PET-OMAD-S (machine-learned potential) predicts that TaTi2Si3 (P2/m) has an energy of formation of -0.51 eV/atom.

MS-PBEl gives Al1 Cu2 Ni1 (#119) (remark: doubtful: it includes the strain energy of another functional's geometry) an energy of formation of -0.31 eV/atom.